DFT results

| Compound | Space group | System | Theory | Vibrational energy ħω of H in the fixed host (lowest of three modes) [meV] | Vibrational energy ħω of H in the fixed host (middle of three modes) [meV] | Vibrational energy ħω of H in the fixed host (highest of three modes) [meV] |
|---|---|---|---|---|---|---|
| Ti3SiC2 | #194 | hydrogen at an interstitial site, alternative low-energy H site with 3 Ti + 3 Si + 1 C neighbours, 2.03 Å from the closest ideal Si lattice site | r2SCAN meta-GGA | 86 | 86 | 122 |